compound, space group, system, theory, remark, ⁵¹V quadrupolar coupling constant [MHz]
4H-SiC, P63mc, "F on C's site next to vanadium (V, which isn't a vacancy) on Si's site, 4H polytype, charge +1, spin 3/2, on the hexagonal site of C and the quasi-cubic site of Si, about C1 symmetry, nucleus: V with 3 C at 2.00 to 2.04 Å and 1 F at 2.05 Å, part of the defect and with the most spin", PBEsol on HSE06 geometries, "not checked against measurements; this charge is never the stable one; a state with opposed spins is lower; the ground state is unsure; the sign means little, as η is near 1", -5.39